DFT results

Within harmonic transition-state theory on optB88-vdW//rev-vdW-DF2, the elementary step MoOCl4* → MoOCl3* + Cl* on NH-covered Mo(110) with 5.3 preadsorbed NH per nm² (1.12 nm² cell) (remark: the same calculation in rev-vdW-DF2 missed its lab check on clean surfaces' barriers; the layer rearranges into a higher form than its reference, and a lower one may exist; no saddle, as the path falls straight to the products; may be too fast, as any rise to the separated fragments isn't counted) is found to have a log₁₀ of the reaction probability per gas-surface collision at 300 °C, without blocking by the layer of 0.0.
Within harmonic transition-state theory on r2SCAN+rVV10//rev-vdW-DF2, the reaction Ru(acac)2(CO)2* → Ru(acac)(CO)2* + acac* on Ru(0001) precovered with 5.7 NH per nm² (1.59 nm² cell, acac: acetylacetonate) (remark: the same calculation in rev-vdW-DF2 missed its lab check on clean surfaces' barriers; any barrier to entering the layer is left out; DFT didn't follow the whole path; may be too fast, as any rise to the separated fragments isn't counted) is found to have a log₁₀ of the reaction probability per gas-surface collision at 300 °C, without blocking by the layer of 0.0.